DFT results

Crystal, Space group, Functional, Shear elastic modulus [GPa], Young modulus [GPa]
CaInGaO4, P4122, r2SCAN meta-GGA, 72, 187
cubic ScZrRu2, "Fm-3m, cubic", r2SCAN meta-GGA, 83, 215
orthorhombic Ca2Sc3Ge4, "Pnma, orthorhombic", r2SCAN meta-GGA, 41, 104
tetragonal LuHf2Pt3Sn2Bi, "I-4m2, tetragonal", r2SCAN meta-GGA, 63, 162